PBEsol on r2SCAN geometries run on an extra Bi atom in porous organosilicate glass (SiCOH) with two methyl groups to three Si, charge -1, Fermi level at mid-gap, mean over cells' lowest sites (remark: not checked against measurements; the glass is a bond-switching model) finished: solution energy referenced to bulk Bi = 4.02 eV, solution energy relative to an isolated Bi atom = 1.12 eV
r2SCAN+rVV10 run on Hf0.5Zr0.5O2 (tetragonal, P42/nmc) with 1.56% of the anions replaced by S, zero stress, one Hf16Zr16O63S special quasirandom structure (SQS) (remark: this method missed its lab check; linear only in small fields; functionals disagree widely) finished: direction-averaged clamped-strain static permittivity = 69.9, smallest principal component of the clamped static dielectric tensor = 18.2, middle eigenvalue of the static dielectric tensor at fixed strain = 85.7, greatest principal value of the static relative permittivity tensor at zero strain change = 105.7
r2SCAN+rVV10//rev-vdW-DF2 run on HI* → H* + I* step on Si-terminated NbSi2(10-12) carrying a preadsorbed silicon density of 9.8 per nm², 1.53 nm² of surface per periodic cell (remark: not checked against measurements; an adsorbed state may be short-lived) finished: surface reaction energy ΔE, each adsorbate in its own cell = -1.89 eV
optB88-vdW//rev-vdW-DF2 run on reaction Ni(dmap)2* → Ni(CH3N(CH3)CH2C(CH3)O)(dmap)* + H* on Al/Ni-terminated NiAl(110) precovered with 4.9 Al(CH3) per nm², 1.64 nm² cell, dmap: 1-dimethylamino-2-propoxide (remark: the same calculation in rev-vdW-DF2 missed its lab check on clean surfaces' barriers; the barrier may be too high, as the path starts above the reactants' lowest state; the clean surface's cell may differ in width) finished: ΔEa,app (covered − clean), with gas-phase reference states = 0.71 eV
G₀W₀@r2SCAN + r2SCAN relaxation energies run on zinc-blende GaP [F-43m], Re on Ga's site (remark: spin-orbit coupling matters here, and is left out; less sure for a partly filled d or f shell; not converged with the cell's size; not checked against measurements) finished: (1+/0) donor level above the valence band = 0.53 eV, (0/1-) acceptor level above the valence band = 1.84 eV
DFT (r2SCAN) run on additional zinc atom in the amorphous Zr2Al2O7 matrix, charge: +2, configurational average over supercells (remark: a learned potential made the glass) finished: Bader net charge qB of Zn at the initial site of the migration path = 1.33 e, total magnetization at the starting point of the migration path = 0.0 Bohr magnetons, shortest interatomic distance to Zn in the initial state of migration = 1.97 Å, network deformation energy of the glass in the initial configuration of the diffusion hop = 2.37 eV
r2SCAN+rVV10 run on Si(110), with one H on each top Si atom, etch step (*Si)(*SiH)2Si• + CCl4(g) → (*Si)(*SiH)2SiCl + CCl3(g) (the dangling bond taking Cl from CCl4), 1.25 nm² cell (remark: its k-points omit Γ, so the gap may be too wide) finished: calculated Eg of the thin slab before reaction, surface states included = 1.21 eV, calculated gap between the highest occupied and lowest unoccupied levels of the thin slab, surface states included, after the step and loss of any gaseous product = 2.08 eV
LAK on r2SCAN geometries run on amorphous multicomponent oxide with In, Ga and Zn cations in a mole ratio of 1:2:1, Zn atom (bonded to 4 O; 2.75 Å from the defect) at an O vacancy holding one H (charge +1; as H on metal; the missing O was bonded to 1 In and 2 Ga; nearest metals Ga at 1.8 Å, In at 2.3 Å, Zn at 2.8 Å, Zn at 2.8 Å and Zn at 3.1 Å) (remark: such values missed their lab check; a learned potential made the glass) finished: ⁶⁷Zn quadrupole coupling constant (C_Q) = 13.0 MHz
r2SCAN-D4//ωB97X-D3(BJ) run on gas-phase dissociative ionization e⁻ + BMe2Ph → BMe2 + Ph⁺ + 2 e⁻ (remark: not checked against measurements) finished: thermochemical threshold at 0 K = 12.84 eV
DFT (PBEsol) run on β-Si3N4(0001) with 6.0 NH2 and 6.0 NH per nm², band of the antisymmetric Ru-C stretch of CH bonded to two C and Ru (mixed with the skeletal bend at CH bonded to two C and Ru; one mode per cell) at the reacting site after the step Ru(chd)(CO)3 → Ru(chd)(CO)2* + CO (chd = 1,3-cyclohexadiene), 1.5 nm² cell (remark: the product may have lower forms) finished: d_avg of the bonds involved in the stretching mode = 2.190 Å
r2SCAN+rVV10 run on a-SnO2, reaction Sn-O + H2O → Sn-OH + H-O of one molecule with one Sn-O bond, one typical bond, r = 2.04 Å, θ(Sn–O–Sn) = 109°/133° to it, nearest neighbors of attacked Sn: 7 O, of leaving O: 3 Sn (remark: barely checked against measurements; a learned potential made the glass; probably about 0.2 eV too low, to judge by coupled cluster on molecules; the search is unsure in glasses with a metal) finished: transition-state energy relative to the gas-phase molecule and pristine glass = 2.27 eV
LDA on r2SCAN+rVV10 geometries run on nonpolar o-phase (Pbcn) ZrO2 (010) film with 6 layers of metal ions and vacuum on both sides, top and bottom surfaces each with 2 H2O added per 26 Å², Miller indices of the 5.0 × 5.6 × 5.2 Å cell (remark: the same calculation in r2SCAN+rVV10 missed its lab check; the Pbcn crystal isn't quite a minimum; it may have no barrier to the lower form; only metastable) finished: surface formation energy (mean of both faces, relative to the crystal and free H2O at 0 K) = -0.39 J/m2
DFT (r2SCAN) run on InP (F-43m) with C on 1.56% of the In sites (3.1×10²⁰ cm⁻³), periodic array of neutral dopants, at the undoped r2SCAN+rVV10 lattice, site symmetry 3m, no spin-orbit coupling (remark: not checked against measurements; another form is close in energy, and other methods may prefer it; other states lie between the host-like edges) finished: calculated energy gap change due to doping, between the band edges of host character = -0.182 eV
DFT (PBEsol) run on layered h-ZnO (constrained flat) with 4.17 cat.% Li and charge-compensating oxygen vacancies (2.08% of O sites), zero stress, one Zn46Li2O47 special quasirandom structure (SQS) (remark: the same calculation in HSE06 missed its lab check) finished: calculated band-gap energy (counting any defect levels) = 0.82 eV
G0W0@ωB97X-D3(BJ)//ωB97X-D3(BJ) run on gaseous Ir(MeCp)(C2H4)2, name: bis(ethylene)(methylcyclopentadienyl)iridium (remark: not checked against measurements) finished: binding energy of occupied level 1, counted from the highest, with levels of like energy grouped = 7.4 eV, binding energy of occupied level 2, counted from the highest, with levels of like energy grouped = 7.7 eV, binding energy of occupied level 3, counted from the highest, with levels of like energy grouped = 8.0 eV, binding energy of occupied level 4, counted from the highest, with levels of like energy grouped = 8.9 eV, binding energy of occupied level 5, counted from the highest, with levels of like energy grouped = 9.0 eV, binding energy of occupied level 6, counted from the highest, with levels of like energy grouped = 10.3 eV
rev-vdW-DF2//r2SCAN+rVV10 run on 26.5 O per nm² adsorbed on fully H-capped Ge(110) (one H on every topmost Ge), reaction O(g) → O(surface), simulation cell with a 1.36 nm² cross-section parallel to the surface (remark: r2SCAN+rVV10 missed its lab check on metals; a rebuilt layer, which a real surface needn't reach) finished: cumulative average reaction energy up to this coverage, starting from zero = -5.60 eV